Simulation summary

optB88-vdW//rev-vdW-DF2 predicts that the reaction Ru(acac)2(CO)2* → Ru(acac)2(CO)* + CO* on Al-terminated RuAl(100) precovered with 1.9 acac per nm² (1.61 nm² cell, acac: acetylacetonate) (remark: the same calculation in rev-vdW-DF2 missed its lab check on clean surfaces' barriers; any barrier to entering the layer is left out) has an ETS − E(gas-phase reactant) of -3.09 eV.
DFT-HSE06 gives Ir substituting for C (Ir_C) in orthorhombic Si2CN4 (space group Aea2, No. 41) (remark: spin-orbit coupling matters here, and is left out; less sure for a partly filled d or f shell; the host's gap may be too narrow) a donor level (+1/0) above Ev of 1.85 eV, a donor ionization energy (+1/0) of 3.93 eV, an acceptor ionization energy (0/−1) of 2.36 eV, an acceptor level (0/−1) below Ec of 3.42 eV, a double acceptor level (−1/−2) above Ev of 4.16 eV and a double acceptor level (−1/−2) below Ec of 1.63 eV.
optB88-vdW//rev-vdW-DF2 gives splitting of surface-bound SiH2OC(CH3)(CHC(CH3)(O)) into acac* and SiH2* on the Co/Si-terminated (110) facet of CoSi2 (acac: acetylacetonate) (remark: the same calculation in rev-vdW-DF2 missed its lab check) an Ea from the adsorbed reactant of 0.81 eV.
ωB97X-D3(BJ) predicts that gaseous In(CH3C(O)O)Cl2 has a net dipole moment of 3.58 D.
r²SCAN-D4//ωB97X-D3(BJ) predicts that gaseous PtF(acac) (name: (acetylacetonato)fluoroplatinum) (remark: not checked against measurements) has an ionisation energy (vertical) of 8.16 eV, an adiabatic ionization energy of 8.01 eV, a vertical first electron affinity of 1.49 eV, an adiabatic electron affinity (AEA) of 1.84 eV and a vertical detachment energy (VDE) of the anion of 2.51 eV.
DFT-HSE06 gives Ge on Al's site next to interstitial H in wurtzite AlN (space group P63mc) (charge -1, spin 1/2, about Cs symmetry, nucleus: Ge with 1 H at 1.66 Å and 3 N at 2.01 to 2.10 Å, part of the defect and with the most spin) (remark: this charge is never the stable one; the isotropic part lacks core polarization) a ⁷³Ge A-tensor principal component with the smallest absolute value of -968 MHz, a germanium-73 hyperfine tensor eigenvalue with the middle absolute value of -969 MHz and a ⁷³Ge principal hyperfine coupling constant (largest in magnitude) of -983 MHz.
ωB97M-V//ωB97X-D3(BJ) gives the protonolysis reaction TaBr5 + (CH3)2NNH2 → Ta(CH3N(CH3)NH)Br4 + HBr in the gas phase (remark: this method missed its lab check on transition metals' reaction enthalpies) a ΔH_rxn at 298 K of -41.8 kJ/mol, a reaction free energy ΔG at 100 °C and 1 bar of -32.9 kJ/mol, a reaction free energy ΔG at 200 °C and 1 bar of -30.6 kJ/mol, a reaction free energy ΔG at 300 °C and 1 bar of -28.6 kJ/mol and a reaction free energy ΔG at 400 °C and 1 bar of -26.6 kJ/mol.
r²SCAN+rVV10 predicts that one NO molecule on free-standing trigonal-prismatic (1H) monolayer MoS2 with a vacancy cluster of one Mo and all six surrounding S (remark: r2SCAN+rVV10 missed its lab check on the few such cases measured; the molecule can also react with the sheet) has an E(physisorbed system) − E(clean surface) − E(free adsorbate) of -0.152 eV.
DFT-r2SCAN predicts that P migration in bulk Ru (remark: this method missed its lab check) has an activation energy for migration of the P–vacancy pair on Ru sites of 1.32 eV and a migration barrier of the P interstitial or interstitialcy of 1.02 eV.
DFT-PBEsol gives the band of the O-H stretch of OH bonded to Hf and Si (one mode per cell) at the reacting site after the step O-H* + HfCp(NMe2)3 → O-Hf(NMe2)3* + CpH on α-cristobalite SiO2(101) with 4.9 single silanols per nm² (1.6 nm² cell) (remark: the product may have lower forms) a mean length of the bonds involved in the stretch of 0.978 angstrom.
r²SCAN molecular dynamics predicts that the Sb primary knock-on atom (PKA) in cubic GaSb (space group F-43m, No. 216) (144-atom simulation box at 0 K, one trajectory at recoil energy 11.9 eV, 4 bonded Ga neighbours, knock-on along [0.32 -0.48 1] at 26° to the direction towards one of them, Ga atom 2.4 Å forward along the recoil axis and 1.2 Å off it) has a number of Ga lattice sites left unoccupied of 1, a number of Sb lattice sites left unoccupied of 0.00, a final count of defect atoms (interstitials + shifted atoms + antisites) of 1, a number of same-species replacements of 0.00 and a final PKA distance d_final from its starting site of 0.3 angstrom.
ωB97X-D3(BJ) gives the gas-phase oxidative addition Ru(CH3)Cp(CO) + H2O → RuH(CH3)Cp(OH)(CO) (remark: the path may end in a higher isomer of the product) an interatomic distance of the former O–H bond in the product of 3.31 angstrom, an O–H Mayer bond order in the product (broken bond) of 0.00, a Ru–O internuclear separation for the product's new bond of 2.03 angstrom, a Mayer bond order of the product's new ruthenium–oxygen bond of 0.82, a Ru–H internuclear separation for the product's new bond of 1.56 angstrom and a Mayer bond order of the product's new ruthenium–hydrogen bond of 0.78.
DFT-r2SCAN predicts that Ge on Si's site in Ti5Si3 (space group P63/mcm) (rich limits set by the pure elements or spontaneous vacancies, ignoring other compounds) (remark: not checked against measurements) has a heat of solution of bulk germanium at the Ti-rich limit of -2.03 eV and a heat of solution of bulk germanium at the Si-rich limit of 0.15 eV.
r²SCAN+rVV10 predicts that the reaction AlMe2(OiPr) → AlMe(OiPr)* + Me* (dissociative adsorption) on clean Al(111) (surface supercell of 1.10 nm²) has a difference in zero-point energy between the transition state and the adsorbed state of -0.02 eV, a zero-point correction to ETS, with the separated reactants as the zero of energy of -0.01 eV, a change in zero-point energy on adsorption, before reaction of 0.01 eV and a ZPE(product) − ZPE(separated reactants) of 0.00 eV.
DFT-HSE06 gives the C-S pair (C_As–S_As) in ZB GaAs (energetically preferred configuration in each charge state) a P_min (q = 0), lowest principal value of the elastic dipole tensor Pij (P > 0 for expansion) of -14.5 eV, a P2 (q = 0), elastic dipole tensor eigenvalue with P1 ≤ P2 ≤ P3 (positive for expansion) of -14.4 eV and a P1 in the 0 charge state (elastic dipole principal values ordered P1 ≥ P2 ≥ P3, positive for dilatation of the crystal) of -12.3 eV.
rev-vdW-DF2//r²SCAN+rVV10 gives SiH3(NMe2) adsorbed on bare 4H-SiC(11-20) (coverage 0.93 per nm², reacted: split into SiC2H8N (on C and Si) and H (on Si), 1 Si-H bond opened) (remark: the same calculation in r2SCAN+rVV10 missed its lab check; other products may be lower) a reactive adsorption energy E_ads vs. gas-phase adsorbate (more negative = stronger binding) of -4.18 eV.